{"formula": "C4H10Al3FNO13P3", "sg": "P-1", "xc": "r²SCAN+rVV10", "convex hull distance ΔE_hull [meV/atom]": 83, "cohesive energy [eV/atom]": 5.11, "mass density [g/cm^3]": 2.11}